Computed values

orthorhombic Ni2Si in Pnma, V_Ni–S complex, energetically preferred site on the Ni sublattice by RPBE on rescaled r2SCAN geometries (remark: not checked against measurements; the small cell strains the interstitial, raising its energy; includes the vacancy's move to another kind of site) → log10 of the vacancy concentration per host atom required to trap 50% of the S at 100 °C -27.2, log10 of the vacancy concentration per host atom required to trap 50% of the S at 400 °C -15.3, log10 of the vacancy concentration per host atom required to trap 50% of the S at 800 °C -9.7
tetragonal MoSi2 in I4/mmm, V_Si–S complex by r²SCAN (remark: not checked against measurements) → log10 of the vacancy concentration per host atom required to trap 50% of the S at 100 °C -97.9, log10 of the vacancy concentration per host atom required to trap 50% of the S at 400 °C -54.2, log10 of the vacancy concentration per host atom required to trap 50% of the S at 800 °C -34.0